Computed values

r²SCAN gives IrPdGa2 (#123) an interband imaginary permittivity ε″ at 0.5 eV of 16, an interband imaginary permittivity ε″ at 0.75 eV of 17, an interband imaginary permittivity ε″ at 1 eV of 15, an interband imaginary permittivity ε″ at 1.25 eV of 12, an interband imaginary permittivity ε″ at 1.5 eV of 13 and an interband imaginary permittivity ε″ at 2 eV of 16.
r²SCAN+rVV10 predicts that Ca4SbBr5 (C2/m) has an average Bader charge of Ca of 1.51 e, an average Bader charge of Sb of -1.93 e and an average Bader charge of Br of -0.82 e.